Computed values

Q: What does rev-vdW-DF2//r²SCAN+rVV10 give for the reaction O-H* + RuCpEt(CO)2 → O-Ru(C5H5)(CO)2* + C2H6 (RuCpEt(CO)2 = dicarbonyl(cyclopentadienyl)(ethyl)ruthenium) on amorphous Al2O3 surface with an OH density of 7.2 nm⁻² (cell footprint 1.11 nm²) (remark: not checked against measurements; one patch of a glass that a learned potential made; the slab has a lower form)?
A: The ΔE_r for forming the adsorbed products from the non-interacting reactants is -0.79 eV, the reaction energy from the separated reactants to the separated products is -0.67 eV and the by-product desorption energy is 0.12 eV.

Q: What does optB88-vdW//rev-vdW-DF2 give for the splitting of cyclo[CH(O)CHCH2CH2CHCH] into cyclohexa-1,3-diene and atomic oxygen on iridium (211) (all species adsorbed) (chd: 1,3-cyclohexadiene) (remark: not checked against measurements)?
A: The Δ_rE for separately adsorbed species is -1.51 eV.

Q: What does r²SCAN-D4//ωB97X-D3(BJ) give for the gas-phase dissociative ionization e⁻ + NbF3Cl2 → NbF3Cl + Cl⁺ + 2 e⁻ (remark: not checked against measurements)?
A: The thermochemical threshold at 0 K is 16.74 eV.

Task: estimate the r2SCAN meta-GGA result for an O atom (neighbours Ga at 1.88 Å (which has 4 O), Ga at 1.91 Å (4 O), Zn at 2.13 Å (4 O), Zn at 2.28 Å (4 O); 2.75 Å from the defect) at interstitial H (charge -1; as H on metal; nearest metals Zn at 1.6 Å, Ga at 2.6 Å, Zn at 2.6 Å, Zn at 3.0 Å and Ga at 3.1 Å) in a-GaZnO (Ga:Zn = 1:1) (remark: not checked against measurements; a learned potential made the glass; usually not the lowest form at this charge; without the cell's charged background, about 0.2 eV higher per unit of positive charge; with the core hole its sign may differ).
Answer: initial-state O 1s core-level binding energy shift relative to the O average in the defect-free film -0.07 eV and initial-state O 1s core-level binding energy shift relative to the same atom in the defect-free structure -0.46 eV

Task: estimate the RPBE on rescaled rev-vdW-DF2 geometries result for Cl in place of one Si atom in the top plane of the Si-terminated C49-TiSi2(021) surface (axes a < c < b, Cl relaxes off the site) (remark: the same calculation in rev-vdW-DF2 missed its lab check on pure metals; the real surface would probably be partly covered by its own adatoms).
Answer: E_f(Cl_Si) vs. HCl(g) − 0.5 H2(g) and solid Si -1.10 eV and energy of segregation from the corresponding site 5.4 Å deep to this site (negative if favorable) -4.30 eV

Q: What does r2SCAN meta-GGA give for near-interface oxygen vacancy in a-Al2O3/a-InGa3Zn2O8 (d = 3.9 Å from interface 2 into a-InGa3Zn2O8, first shell 2 Ga / 1 Zn) (remark: one site in one model; a lower structure may be missing; the same calculation in HSE06 missed its lab check)?
A: The U_eff = E(q+1) + E(q−1) − 2E(q) at q = +1 is -1.15 eV.

Task: estimate the PBEsol (partly with r²SCAN force constants) + T-matrix and Boltzmann transport result for Li on Si's site in β-Si3N4 [P63/m] (charge -3, no free-carrier scattering, averaged over directions) (remark: the same calculation in r2SCAN missed its lab check on dopants that give free carriers; the defect's scattering is probably a little low; this method makes the pure crystal's conductivity far too high).
Answer: lattice thermal conductivity at 300 K for a defect concentration of 1 × 10¹⁷ cm⁻³ 163 W/m·K, 300 K lattice thermal conductivity at a defect density of 1E18 cm-3 160 W/m·K, κ_lat(300 K) at a defect concentration of 1×10¹⁹ cm⁻³ 142 W/m·K, lattice contribution to the thermal conductivity at 300 K with 1 × 10²⁰ defects per cm³ 83.6 W/m·K and lattice part of the thermal conductivity at 300 K with 1 × 10²¹ defects per cm³ 32.1 W/m·K

Q: What does DFT (PBEsol) give for a substitutional hydrogen impurity at the oxygen site in rhombohedral indium gallium zinc oxide [R3m] (ordered structural model, O site with 1 Ga and 3 Zn nearest neighbors, q = +1)?
A: The H–Zn distance to the 3 nearest Zn neighbors is 1.90 Å, the stretching force constant between hydrogen and each of its 3 nearest zinc atoms is 0.1 eV/Å², the distance between H and its nearest Ga neighbour is 2.68 Å and the radial force constant of the shortest H–Ga pair is -0.4 eV/Å².

Task: estimate the r²SCAN+rVV10 result for the reaction Si-C + H2O → Si-OH + H-C of one molecule with one Si-C bond in H-containing amorphous SiOCN (11 at.% H, simulated as Si40O40N18C10H14) (at one 1.98 Å bond picked for a low transition state and for a low product, with the attacked Si bonded to 2 O, 1 N and 1 C, and the leaving C to 2 H and 2 Si at angles of 97°, 109° and 140° to the bond, with the molecule beside it, before it reacts) (remark: the glass is a bond-switching model).
Answer: attacked-Si Bader charge 3.04 e, Bader effective charge of the departing C atom -1.33 e, QTAIM charge of the molecule's O atom -1.29 e and Bader charge q(H) of the transferred atom 0.64 e

Task: estimate the DD-RSH-CAM result for a silver interstitial defect in C-type yttrium oxide (remark: a lower state may be missing; the carriers may be the host's own; this method missed its lab check on levels).
Answer: 300 K emission peak width (FWHM) for capture of a CBM electron by the +2 charge state 0.74 eV

Q: What does RPBE//rev-vdW-DF2 give for CCCCHO* + O* → CCCCO* + OH* on Ru(10-11) (remark: not checked against measurements)?
A: The Δ_rE for separately adsorbed species is 0.67 eV.

Q: What does r2SCAN meta-GGA give for a Ga atom (neighbours O at 1.84, 1.88, 1.89 and 1.98 Å; nearest metal Ga at 2.89 Å; 1.8 Å from the defect) at an O vacancy (charge +1; the missing O was bonded to 3 Ga; nearest metals Ga at 1.8 Å, Ga at 1.9 Å, Ga at 2.5 Å, Zn at 3.1 Å and Ga at 3.4 Å) in a-GaZnO (Ga:Zn = 5:1) (remark: a learned potential made the glass; this form is never the stable one in HSE06)?
A: The s contribution to the local spin moment in the PAW sphere is 0.027 electrons, the p contribution to the atom's net spin in its projector augmented-wave (PAW) sphere is 0.030 electrons and the n_d↑ − n_d↓ in the atom's PAW sphere is 0.010 electrons.

Q: What does r²SCAN + SOC + Boltzmann transport with a constant mean free path give for hexagonal RbAu5 intermetallic [P6/mmm] (relaxed using the r2SCAN functional) (remark: not checked against measurements)?
A: The transverse orbital magnetoresistance ratio averaged over three axes for field times mean free path of 100 T nm is 2.1 %, the transverse orbital magnetoresistance ratio averaged over three axes for field times mean free path of 1000 T nm is 49 %, the orbital magnetoresistance with field parallel to current (average of three axes, B times mean free path = 100 T nm) is 0.97 % and the orbital magnetoresistance with field parallel to current (average of three axes, B times mean free path = 1000 T nm) is 19 %.

Q: What does ωB97M-V//r²SCAN+rVV10 with a CCSD(T) cluster correction give for the ligand transfer F* + AlCl2(CH3) → Cl* + AlFCl(CH3), which hands Cl to a top Si atom (originally bonded to 3 O and 1 F) on (101) surface of α-cristobalite SiO2 with 4.9 F/nm² (simulation cell with a 1.63 nm² cross-section parallel to the surface) (remark: not checked against measurements)?
A: The adsorption energy of the unreacted molecule (negative = exothermic) is -0.64 eV, the reaction energy from the separated reactants to the separated products is 0.29 eV, the energy of the adsorbed products relative to the separated reactants, before desorption is 0.06 eV and the E_des of the gaseous product is 0.24 eV.

Task: estimate the r²SCAN+rVV10 result for the reaction Si-N + HF → Si-F + H-N of one molecule with one Si-N bond in Si52N56H16 supercell representing Si-rich amorphous SiN:H with 13 at% H (in the product state for one representative 1.75 Å Si–N bond, attacked Si initially coordinated by 4 N, leaving N by 3 Si at 118° and 127° to that bond) (remark: the glass is a bond-switching model; the attacked bond doesn't fully break).
Answer: Si–N distance for the scissile bond (attacked to departing atom) 1.87 Å, Si–F_mol distance at the attacked Si 1.70 Å, F(molecule)–H(transferred) distance 3.21 Å and d(N_leaving–H_transferred) 1.04 Å

Task: estimate the rev-vdW-DF2 result for splitting of Ti(CH3)Cl* into TiCl* and CH3* on Al-terminated γ-TiAl(110).
Answer: d_TS(Ti-C), breaking bond 3.54 Å, imaginary frequency of the transition state (magnitude, rigid slab) 51 cm⁻¹, Bader charge on the adsorbate in the transition state (net) -0.46 e and ΔZPE‡ (forward) -0.02 eV

Task: estimate the HSE06 hybrid DFT result for cubic PdAsS [P2_13] (relaxed using the r2SCAN functional).
Answer: mean Fermi velocity v_F 4.23 ×10⁵ m/s

Q: What does DFT-LDA give for layered hexagonal (held flat) GaN with Gd on 16.7% of the cation sites (clamped to the wurtzite phase's (0001) plane at +3% biaxial strain, one quasi-random Ga40Gd8N48 cell) (remark: not checked against measurements)?
A: The ΔE relative to the wurtzite film is 326.2 meV per formula unit.

Task: estimate the binary-encounter-Bethe (BEB) theory on Hartree-Fock orbitals with an ωB97M-V threshold result for gaseous PbO (name: lead monoxide) (remark: not checked against measurements; its ionization threshold is unsure; too low, as an outer core shell is left out).
Answer: total electron ionization cross section at 10 eV 0.0952 Å², total electron ionization cross section at 12 eV 0.687 Å², total electron ionization cross section at 15 eV 1.61 Å², total electron ionization cross section at 20 eV 2.96 Å², total electron ionization cross section at 30 eV 4.60 Å² and total electron ionization cross section at 50 eV 5.77 Å²

Task: estimate the r²SCAN+rVV10 result for (Mg, Si)-codoped w-AlN with Mg on 16.7% and Si on 16.7% of cation sites ((0001) film, +3% biaxial strain, one Al32Mg8Si8N48 SQS, single-domain) (remark: not checked against measurements).
Answer: stiffness tensor element c11 320 GPa, stiffness tensor element c12 92 GPa, stiffness tensor element c13 103 GPa, stiffness tensor element c33 264 GPa and stiffness tensor element c44 123 GPa

Task: estimate the r2SCAN meta-GGA result for B-doped wurtzite AlN with B on 16.7% of cation sites ((0001) film, +3% biaxial strain, one Al40B8N48 SQS, single-domain) (remark: not checked against measurements).
Answer: stiffness tensor element c11 347 GPa, stiffness tensor element c12 93 GPa, stiffness tensor element c13 108 GPa, stiffness tensor element c33 326 GPa and stiffness tensor element c44 137 GPa

Q: What does r2SCAN meta-GGA give for the bcc W(110) / 15.8 O atoms per nm² / bcc W(110) junction (listed from the bottom up, close-packed rows parallel) (remark: an idealized interface)?
A: The average QTAIM (Bader) charge of the interlayer O atoms is -1.20 e and the minimum O-W internuclear distance is 1.99 Å.

Q: What does DFT (PBEsol) give for a substitutional boron impurity at the silicon site in B20 cobalt monosilicide (remark: not checked against measurements)?
A: The lowest eigenvalue of the elastic dipole tensor (positive for lattice expansion) is -9.7 eV, the intermediate principal elastic dipole component (sign convention: positive = expansive) is -6.1 eV and the elastic dipole tensor, max. principal value (> 0 for expansion) is -6.1 eV.

Q: What does r2SCAN meta-GGA give for RhBe [Pm-3m] (r2SCAN structure)?
A: The ballistic-limit conductance per cross-sectional area, current crossing the (001) plane is 1.35 ×10¹⁵ S/m², the ballistic-limit conductance per cross-sectional area, current crossing the (110) plane is 1.37 ×10¹⁵ S/m² and the ballistic-limit conductance per cross-sectional area, current crossing the (111) plane is 1.39 ×10¹⁵ S/m².